{"formula": "Ru substituting for Si at the coincidence interface of C54 TiSi2(001) with Ti-terminated TiN(111)", "case": "substituting on the most open Si site, one solute atom per 1.38 nm², matched at 7:19 surface cells, rotated by 4.2°, TiN strained by -3.1% and -3.6%, with a the shortest axis and c the longest", "xc": "r2SCAN meta-GGA", "remark": "not checked against measurements; an idealized interface, with no sites tried inside the TiN; may depend strongly on the coverage; the host has moments that may be an artifact; the interface was relaxed in a higher electronic state; the solute relaxes over 1 Å off that site", "E_seg relative to a substitutional site in bulk TiSi2 (negative if bound) [eV]": -1.60}
{"formula": "Si→Ni substitution at the coincident-site-lattice interface of C54 TiSi2(001) and cubic 3C-SiC(111) (Si-terminated)", "case": "substituting on the most compressed Si site, one solute atom per 0.59 nm², matched at 3:7 surface cells, rotated by 10.7°, SiC strained by 1.6% and 1%, with a the shortest axis and c the longest", "xc": "r2SCAN meta-GGA", "remark": "not checked against measurements; an idealized interface, with no sites tried inside the SiC", "E_seg relative to a substitutional site in bulk TiSi2 (negative if bound) [eV]": -1.23}
{"formula": "TiSi2 (Strukturbericht C54), (113) twin boundary, Ta on Ti site", "case": "Ti replaced by the solute 2.0 Å from the plane of the boundary, one solute every 0.72 nm², axes a, b, c in order of increasing length", "xc": "r2SCAN meta-GGA", "remark": "not checked against measurements", "E_seg relative to a substitutional site in bulk TiSi2 (negative if bound) [eV]": 0.27}